hexagonal Cu2InAlO4 [P-6m2, no. 187], N-for-O substitution (site 4 of 4), x_N = 4.17% | DFT (PBEsol) (remark: doubtful) | total spin magnetic moment of the cell: 0.417 μ_B | largest atomic spin magnetic moment: 0.075 μ_B
GaAlO3 [R32], N substituting for O (site 1 of 2), 1 in 24 | DFT (PBEsol) | total spin magnetic moment of the cell: 1 μ_B | largest atomic spin magnetic moment: 0.494 μ_B
KLiTe [P4/nmm], Ba substituting for K, 1 in 8 | DFT (PBEsol) (remark: doubtful: the moment doesn't fit the electron count, so bands are partly filled on this k-mesh) | total spin magnetic moment of the cell: 0.829 μ_B | largest atomic spin magnetic moment: 0.049 μ_B
monoclinic HfO2 [P21/c, no. 14], neutral interstitial Cu, 24 atoms/cell | AM05 | total spin magnetic moment of the cell: 0.998 μ_B | largest atomic spin magnetic moment: 0.190 μ_B
tetragonal CsAuO [I4/mmm, no. 139], F-for-O substitution, x_F = 8.33% | r2SCAN+D3(BJ)-ATM | total spin magnetic moment of the cell: 1 μ_B | largest atomic spin magnetic moment: 0.156 μ_B
tetragonal ordered Mg0.5Zn0.5O [P-4m2, no. 115], neutral missing Zn atom, 32 atoms/cell | mBJ | total spin magnetic moment of the cell: 2 μ_B | largest atomic spin magnetic moment: 0.404 μ_B
In2GaP2Sb [P3m1], neutral P vacancy (site 4 of 4), 36-atom cell | DFT (PBE) (remark: doubtful) | total spin magnetic moment of the cell: 0.083 μ_B | largest atomic spin magnetic moment: 0.021 μ_B
B3 AlAs, Te-for-As substitution, substituted fraction x = 1/16 | r2SCAN meta-GGA (remark: doubtful) | total spin magnetic moment of the cell: 0.108 μ_B | largest atomic spin magnetic moment: 0.001 μ_B
monoclinic MnSbSe2I [C2/m, no. 12], Sn-for-Sb substitution, x_Sn = 25% | DFT (PBEsol) | total spin magnetic moment of the cell: 19 μ_B | largest atomic spin magnetic moment: 4.148 μ_B
monoclinic ordered Ge1.5Si1.5N4 [C2, no. 5], neutral missing N atom (site 1 of 4), 28 atoms/cell | DFT (PBE) (remark: doubtful: the moment doesn't fit the electron count, so bands are partly filled on this k-mesh) | total spin magnetic moment of the cell: 0.882 μ_B | largest atomic spin magnetic moment: 0.208 μ_B
paraelectric SbSI, Te-for-I substitution, substituted fraction x = 1/8 | DFT-LDA | total spin magnetic moment of the cell: 0.993 μ_B | largest atomic spin magnetic moment: 0.575 μ_B
tetragonal K2PdCl4 [P4/mmm, no. 123], neutral missing K atom, 28 atoms/cell | WC | total spin magnetic moment of the cell: 0.999 μ_B | largest atomic spin magnetic moment: 0.127 μ_B
monoclinic TaNbV2O10 [Pm, no. 6], neutral missing vanadium atom (8-fold site), 28 atoms/cell | LDA+U (remark: doubtful: the moment doesn't fit the electron count, so bands are partly filled on this k-mesh) | total spin magnetic moment of the cell: 1.863 μ_B | largest atomic spin magnetic moment: 0.552 μ_B
rhombohedral HgZnSeTe [R3m, no. 160], Cu-for-Hg substitution, substituted fraction x = 1/7 | PBE+D3(BJ) (remark: doubtful) | total spin magnetic moment of the cell: 0.196 μ_B | largest atomic spin magnetic moment: 0.052 μ_B
rhombohedral LiAuF6 [R-3, no. 148], Cd-for-Au substitution, substituted fraction x = 1/4 | r2SCAN meta-GGA | total spin magnetic moment of the cell: 3 μ_B | largest atomic spin magnetic moment: 0.400 μ_B
B20 CoSi [P213], Al substituting for Si, 25% Al | DFT (PBE) | total spin magnetic moment of the cell: 0.972 μ_B | largest atomic spin magnetic moment: 0.259 μ_B
Ca2NCl [R-3m], Si substituting for N, 1 in 7 | DFT (PBE) | total spin magnetic moment of the cell: 1 μ_B | largest atomic spin magnetic moment: 0.621 μ_B
trigonal MgCd2O3 [P-3m1, no. 164], neutral missing Cd atom, 24 atoms/cell | DFT (PBE) | total spin magnetic moment of the cell: 2 μ_B | largest atomic spin magnetic moment: 0.243 μ_B
calcite-type GaBO3 [R-3c, no. 167], neutral missing B atom, 40 atoms/cell | DFT-LDA | total spin magnetic moment of the cell: 3 μ_B | largest atomic spin magnetic moment: 0.884 μ_B
tetragonal ReSTe [I-4m2, no. 119], neutral S antisite on the Re site, 24 atoms/cell | DFT (PBE) (remark: doubtful) | total spin magnetic moment of the cell: 0.444 μ_B | largest atomic spin magnetic moment: 0.128 μ_B
InAl2P2As [P3m1], O substituting for P (next to 1 Al and 3 In), 1 in 8 | PW91 (remark: doubtful: the moment doesn't fit the electron count, so bands are partly filled on this k-mesh) | total spin magnetic moment of the cell: 0.551 μ_B | largest atomic spin magnetic moment: 0.049 μ_B
InGaAlP3 [P3m1], neutral P vacancy (next to 1 Al and 3 Ga), 24-atom cell | DFT (PBEsol) (remark: doubtful: the moment doesn't fit the electron count, so bands are partly filled on this k-mesh) | total spin magnetic moment of the cell: 0.554 μ_B | largest atomic spin magnetic moment: 0.045 μ_B
MgSiO3 [C2/m], Al substituting for Si, 16.7% Al | rev-vdW-DF2 | total spin magnetic moment of the cell: 1 μ_B | largest atomic spin magnetic moment: 0.347 μ_B
Bi2FeAlO6 [R3], Mg substituting for Al, 1 in 4 | DFT-LDA | total spin magnetic moment of the cell: 19 μ_B | largest atomic spin magnetic moment: 3.898 μ_B